Simulation summary

r2SCAN+rVV10 run on monoclinic Ag2As2KRb3 [Pm, no. 6] finished: distance to the next valence band = 0.19 eV
r2SCAN run on tetragonal CMnPdY2 [P4/mmm, no. 123] finished: interband ε2 (3 eV) = 9.9, interband ε2 (5 eV) = 5.7